Si(OEt)4 adsorbed on Si(111), with one CH3 on each top Si atom, coverage 0.87 per nm², intact by ωB97M-V//r²SCAN+rVV10 (remark: not checked against measurements) => adsorption energy (negative if bound) -0.68 eV
WOCl surface species on an WSi₂(112) slab (tetragonal, Si-terminated) by r²SCAN+rVV10//rev-vdW-DF2 (remark: the same calculation in rev-vdW-DF2 missed its lab check) => adsorption energy (negative if bound) -6.28 eV, formation energy (against W(s), HCl(g), H2O(g) and H2(g)) -2.22 eV
CH3Cl adsorbed on Si-terminated HfSi(210) (axes b < c < a) by r²SCAN+rVV10//rev-vdW-DF2 (remark: the same calculation in rev-vdW-DF2 missed its lab check) => adsorption energy (negative if bound) -0.86 eV, formation energy (against CH4(g), HCl(g) and H2(g)) 0.08 eV
GeCl₄ on clean anatase TiO₂(101), coverage 0.86 per nm², intact by rev-vdW-DF2//r²SCAN+rVV10 (remark: not checked against measurements; at best metastable, as a reacted form is lower in r2SCAN+rVV10) => adsorption energy (negative if bound) -0.56 eV
NH₃ adsorbed on α-cristobalite SiO₂(101) with 4.9 OCH₃ per nm², coverage 0.61 per nm², intact by HSE06-D3//r²SCAN+rVV10 (remark: not checked against measurements; distant slab atoms move, so it may depend on the cell's size; at best metastable, as a reacted form is lower in r2SCAN+rVV10) => adsorption energy (negative if bound) -0.29 eV
cyclo-CH(CH₂CH₃)CH₂CH₂CH₂CH₂ adsorbed on the Al/Ni-terminated NiAl(110) surface by optB88-vdW//rev-vdW-DF2 (remark: the same calculation in rev-vdW-DF2 missed its lab check) => adsorption energy (negative if bound) -0.68 eV, formation energy (against CH4(g) and H2(g)) 3.98 eV
HF(ads) on Rh(111) by rev-vdW-DF2 (remark: this method missed its lab check) => adsorption energy (negative if bound) -0.19 eV
Al(CH₂CHCH₂)(C₂H₅)₂ adsorbate on the Al/Rh-terminated RhAl(110) facet by optB88-vdW//rev-vdW-DF2 (remark: the same calculation in rev-vdW-DF2 missed its lab check) => adsorption energy (negative if bound) -2.25 eV, formation energy (against Al(s), CH4(g) and H2(g)) 3.69 eV
Si₂Cl₆ adsorbed at the bare (1̄11) face of monoclinic HfO₂, coverage 0.76 per nm², intact by ωB97M-V//r²SCAN+rVV10 (remark: not checked against measurements; at best metastable, as a reacted form is lower in r2SCAN+rVV10) => adsorption energy (negative if bound) -2.73 eV
atomic F adsorbed on clean Ag(111), coverage 0.87 per nm² by vdW-DF2 (remark: the same calculation in r2SCAN+rVV10 missed its lab check) => adsorption energy (negative if bound) -3.72 eV, adsorption energy (against half a free F2 molecule) -2.81 eV
ZrI3 adsorbed on Si-terminated ZrSi2(021) (axes c < a < b) by RPBE//rev-vdW-DF2 (remark: the same calculation in rev-vdW-DF2 missed its lab check) => adsorption energy (negative if bound) -2.30 eV, formation energy (against Zr(s), HI(g) and H2(g)) -4.92 eV
acetone adsorbed on amorphous Si2N2O with 1.7 NH2, 3.4 OH and 3.4 NH per nm², coverage 0.85 per nm², intact by r²SCAN+rVV10 (remark: not checked against measurements; one small patch, and a learned potential made the glass; the surface is metastable, as it has a lower form) => adsorption energy (negative if bound) -1.07 eV
MoOI(ads) on Mo(111) by optB88-vdW//rev-vdW-DF2 (remark: the same calculation in rev-vdW-DF2 missed its lab check) => adsorption energy (negative if bound) -7.17 eV, formation energy (against Mo(s), HI(g), H2O(g) and H2(g)) -4.01 eV
acetic acid adsorbed on bare bixbyite Y2O3(111), coverage 0.52 per nm², intact by rev-vdW-DF2//r²SCAN+rVV10 (remark: at best metastable, as a reacted form is lower in r2SCAN+rVV10) => adsorption energy (negative if bound) -1.37 eV
SiCl2 adsorbed on Ni/Si-terminated NiSi(111) by rev-vdW-DF2 (remark: this method missed its lab check) => adsorption energy (negative if bound) -2.40 eV, formation energy (against HCl(g), SiH4(g) and H2(g)) -2.60 eV
SiH₂I₂ on AlN(0001) where each top Al atom carries either NH₂ (three in four) or NH₃ (one in four), coverage 1.00 per nm², intact by RPBE-D3//r²SCAN+rVV10 (remark: not checked against measurements; the slab has an unscreened polarization field) => adsorption energy (negative if bound) -0.43 eV
Ta(NMe2)5 adsorbed on 4H-SiC(0001), with one OH on each top Si atom, coverage 1.02 per nm², intact by r²SCAN+rVV10 (remark: not checked against measurements; an idealized termination) => adsorption energy (negative if bound) -0.81 eV
Zr(NEtMe)4 adsorbed on β-Si3N4(0001) with 6.0 NH2 and 6.0 NH per nm², coverage 0.67 per nm², intact by HSE06-D3//r²SCAN+rVV10 (remark: not checked against measurements) => adsorption energy (negative if bound) -1.02 eV
nitrogen adatom on bare amorphous InGaZnO₄, coverage 0.86 per nm² by HSE06-D3//r²SCAN+rVV10 (remark: not checked against measurements; one small patch, and a learned potential made the glass; a bond of the surface opens) => adsorption energy (negative if bound) -2.39 eV, adsorption energy (against half a free N2 molecule) 2.52 eV
SiI₃CH₂CHCH₂/RhSi(011) (MnP-type, Si-terminated, axes b < a < c) by rev-vdW-DF2 (remark: this method missed its lab check) => adsorption energy (negative if bound) -1.49 eV, formation energy (against CH4(g), SiH4(g), HI(g) and H2(g)) -0.68 eV
acetylacetone (enol) adsorbed on bare bixbyite In2O3(111), coverage 0.56 per nm², intact by RPBE-D3//r²SCAN+rVV10 (remark: at best metastable, as a reacted form is lower in r2SCAN+rVV10) => adsorption energy (negative if bound) -0.91 eV
BH₂Br(ads) on W(110) by r²SCAN+rVV10//rev-vdW-DF2 (remark: the same calculation in rev-vdW-DF2 missed its lab check) => adsorption energy (negative if bound) -3.43 eV, formation energy (against BH3(g), HBr(g) and H2(g)) -4.27 eV
acetylacetone (enol) adsorbed on bare α-Al2O3(0001), coverage 0.73 per nm², intact by HSE06-D3//r²SCAN+rVV10 (remark: at best metastable, as a reacted form is lower in r2SCAN+rVV10) => adsorption energy (negative if bound) -2.15 eV
CpH adsorbed on Sc/Si-terminated ScSi(010) (axes c < a < b) by RPBE//rev-vdW-DF2 (remark: the same calculation in rev-vdW-DF2 missed its lab check) => adsorption energy (negative if bound) -0.31 eV, formation energy (against CH4(g) and H2(g)) 6.19 eV